Formula	Symmetry	Case	Theory	Remark	Result
a-InGaZnO (In:Ga:Zn = 1:3:6)	-	O atom (bonded to 2 Ga and 1 Zn; to 2 Ga and 2 Zn without the defect; 3.04 Å from the defect) at interstitial H (charge +1; as a hydroxyl; nearest metals Ga at 2.2 Å, Zn at 2.3 Å, Zn at 2.3 Å, Zn at 2.7 Å and Zn at 2.8 Å)	HSE06 on r2SCAN geometries	such values missed their lab check; a learned potential made the glass; includes a lasting rearrangement of the glass	¹⁷O quadrupole coupling constant (C_Q) 4.45 MHz
hexagonal GeO2	-	v_O–v_O complex, charge 0, atom: O with 2 Ge at 1.74 to 1.77 Å, 2.8 Å from the defect	HSE06 ΔSCF on r2SCAN geometries	such values missed their lab check	change in oxygen 1s binding energy from its perfect-crystal value -0.35 eV
amorphous ternary oxide containing indium and gallium in a mole ratio of 3 to 1	-	O atom (bonded to 3 In and 1 Ga at 2.02 to 2.36 Å), defect-free, quenched sample 8	LAK on r2SCAN geometries	such values missed their lab check; a learned potential made the glass	¹⁷O quadrupole coupling constant (C_Q) 1.94 MHz
one Pb atom on free-standing monolayer 1T-PtSe2 with two Se vacancies, one in each face and as close as they can be	-	-	rev-vdW-DF2 on r2SCAN+rVV10 geometries	the same calculation in r2SCAN+rVV10 missed its lab check; may not be converged	depth of the deepest binding site below the free-atom energy (positive if bound) 4.00 eV; transition-state energy for penetration relative to the free atom -2.65 eV; ΔE at the most stable site, relative to an adatom on the defect-free sheet -2.34 eV; energy relative to an adatom on the pristine sheet at the transition state for passing through -1.00 eV
V_Si near the SiO2/Si0.25Ge0.75(001) interface (Si0.25Ge0.75 strain-relaxed)	-	2.4 Å into the Si0.25Ge0.75 from interface 1, at a site bonded to 2 Ge + 2 Si	HSE06	one site in one model	total spin magnetization in charge state -2 0.00 Bohr magnetons; smallest Si-Si interatomic distance across the vacant site (charge state -2) 2.35 angstrom
C diffusion along the Σ27 (115)[1-10] symmetric tilt grain boundary in fcc Cu	-	-	RPBE	the same calculation in r2SCAN missed its lab check	C interstitial migration barrier along [1-10] 0.34 eV; C interstitial migration barrier along [55-2] 1.33 eV
monoclinic HfO2	P21/c, #14	F_O–Mg_Hf complex, charge 0, spin 1/2, on the O site with 3 Hf at a mean 2.08 Å, about C1 symmetry, nucleus: O with 3 Hf at 2.04 to 2.18 Å, 2.64 Å from the atom with the most spin	r2SCAN on HSE06 geometries	this charge is never the stable one; in a test radical the isotropic part was over 25% off the all-electron value	¹⁷O Fermi contact term -17.6 MHz; uniaxial hyperfine constant b of the oxygen-17 nucleus (A∥ = a + 2b) -13.6 MHz
cubic MgO	Fm-3m, #225	Li_Mg–Ti_Mg complex, charge 0, spin 1/2, about Cs symmetry, nucleus: O with 1 Ti at 1.97 Å, 4 Mg at 2.08 to 2.18 Å and 1 Li at 2.24 Å, 1.97 Å from the atom with the most spin	DD-PBE0 on HSE06 geometries	-	¹⁷O Fermi contact term 3.28 MHz; uniaxial hyperfine constant b of the oxygen-17 nucleus (A∥ = a + 2b) -0.41 MHz; nuclear quadrupole coupling constant of ¹⁷O 0.61 MHz; atomic spin population (Voronoi partitioning) -0.008 electrons
Al(CH3)3* → Al(CH3)2* + CH3* on Cl-precovered (7.8 nm⁻²) Al/Ir-terminated IrAl(110)	-	1.02 nm² cell	harmonic transition-state theory on optB88-vdW//rev-vdW-DF2	the same calculation in rev-vdW-DF2 missed its lab check on clean surfaces' barriers; the layer rearranges into a higher form than its reference, and a lower one may exist; it may split as it lands; only an estimate, as no saddle converged	log₁₀ of the forward rate constant kf (s⁻¹) at 200 °C 9.5; log₁₀ of the forward rate constant kf (s⁻¹) at 300 °C 10.2; log₁₀ of the forward rate constant kf (s⁻¹) at 400 °C 10.6
SiH3N(CH3)2* → N(CH3)2* + SiH3* on Mo-precovered, Si-terminated Mo3Si(110) (17.7 Mo/nm²)	-	1.35 nm² cell	harmonic transition-state theory on optB88-vdW//rev-vdW-DF2	the same calculation in rev-vdW-DF2 missed its lab check on clean surfaces' barriers; it may split as it lands; may be too fast, as any rise to the separated fragments isn't counted; further bonds break past the saddle	log₁₀ of the forward rate constant kf (s⁻¹) at 200 °C 12.1; log₁₀ of the forward rate constant kf (s⁻¹) at 300 °C 12.4; log₁₀ of the forward rate constant kf (s⁻¹) at 400 °C 12.6
Si(100)-(2×1), with one H on each dimer atom	-	adsorbed product of the step Si-H* + CoCp2 → Si-C5H5* + CoH(C5H5), coverage 0.85 per nm²	r2SCAN on r2SCAN+rVV10 geometries	the product may have lower forms	ΔE_vac (adsorbate-covered minus adsorbate-free surface) -0.08 eV
one C atom on a free-standing trigonal-prismatic (1H) WSe2 monolayer with one missing Se in each face at the closest possible spacing	-	where it lands	r2SCAN+rVV10	-	distance from the midplane of the sheet 0.62 angstrom; AIM atomic charge q(C) -1.31 e; C magnetic moment integrated in the PAW sphere 0.00 Bohr magnetons; nearest-neighbor distance from guest C to sheet W 1.97 angstrom; maximum displacement d_max of any atom in the sheet 0.26 angstrom; total magnetic moment 0.00 Bohr magnetons